DFT results

crystal	symmetry	case	functional	remark	result
MgBeSn₂P₄	I4̄, No. 82	-	mBEEF	-	hole mass (harmonic mean over directions) 0.297 m_e
Rb₂Ag₂HfTe₄	C222, No. 21	-	TASK	-	hole mass (harmonic mean over directions) 0.817 m_e
NaScAs₂O₇	C2, No. 5	-	PBEsol	doubtful	hole mass (harmonic mean over directions) 3.232 m_e
Ag₂AuGaF₆	C2/m, No. 12	-	r²SCAN+D3(BJ)-ATM	-	hole mass (harmonic mean over directions) 2.495 m_e
K₄TlInCl₆	C2/m, No. 12	-	LDA	doubtful	hole mass (harmonic mean over directions) 1.081 m_e
NbV₂Ga₃F₁₈	P1̄, No. 2	-	WC	-	hole mass (harmonic mean over directions) 0.776 m_e
Al₃PAsSb	C222₁, No. 20	-	TASK	-	hole mass (harmonic mean over directions) 0.379 m_e
NaSnF₂Br	P2₁/m, No. 11	-	LDA	-	hole mass (harmonic mean over directions) 1.097 m_e
ZrSn2S6	P-31m	sheet, 1 layer	HISS+SOC	doubtful	hole mass (harmonic mean over directions) 0.621 m_e
CaAg2S2	P-3m1	-	r2SCAN	-	hole mass (harmonic mean over directions) 0.489 m_e
TlCl2Br	Cm	-	r²SCAN+D3(BJ)	doubtful	hole mass (harmonic mean over directions) 2.995 m_e
MgCd₂Hg₂Se₅	I4̄m2, No. 119	-	rSCAN	-	hole mass (harmonic mean over directions) 0.185 m_e
MgAg2TiS4	I-4	-	PBEsol	-	hole mass (harmonic mean over directions) 1.010 m_e; shear modulus (Hill average) 11.77 GPa; Young's modulus (Hill average) 33.32 GPa; elastic constant C11 78.18 GPa; elastic constant C12 59.60 GPa; elastic constant C13 60.15 GPa
Al₃GaC₃	Pm, No. 6	-	PBEsol+D3(BJ)	-	hole mass (harmonic mean over directions) 0.648 m_e
AlMg₂SbO₆	R3, No. 146	-	PBEsol	-	hole mass (harmonic mean over directions) 2.029 m_e; shear modulus (Hill average) 107.6 GPa; Young's modulus (Hill average) 270.6 GPa; elastic constant C11 341.7 GPa; elastic constant C12 124.2 GPa; elastic constant C13 107.3 GPa
SbSeO	C2, No. 5	2D form, 2 layers thick	rVV10	-	hole mass (harmonic mean over directions) 0.341 m_e